DFT results

DFT (PBEsol) gives PdAu4 (space group C2/m) (+1.5% equibiaxial strain in (010)) a longest distance from Pd to its first shell of neighbours of 2.913 Å and a strain normal to the (010) plane of -2.336 %.

DFT-LDA gives Ti2Si3C3Sn2 (space group R3m) a volume of 14.9 Å³ per atom.

PET-OMat-S (machine-learned potential) predicts that ordered CrAl0.5Ga0.5O3 (space group R3) (remark: not the ground state) has a volume of 9.8 Å³ per atom.

SevenNet-0+D3(BJ) (machine-learned potential) gives ordered Ga0.5Al0.5P0.5Sb0.5 (space group I2_12_12_1) a bulk modulus of 67 GPa.

rev-vdW-DF2 predicts that ordered W0.5Mo0.5STe (space group Cm) (+0.75% equibiaxial strain in (100)) has an electron effective mass of 0.55 electron masses.

rev-vdW-DF2 predicts that PbGe5C2 (space group P3m1) has a formation energy of 0.43 eV per atom.

PBE+D4 gives NaBiOTe (space group P4/nmm) a volume of 22.8 Å³ per atom.

DFT (PBEsol) predicts that ordered InGa0.5Al0.5S3 (space group P-6m2) has a density of 4.175 g/cm³, a mean distance to the nearest neighbour of 2.429 Å, a lattice constant a of 3.947 Å, a lattice constant c of 15.29 Å and a mean distance from the S site to its first shell of neighbours of 2.465 Å.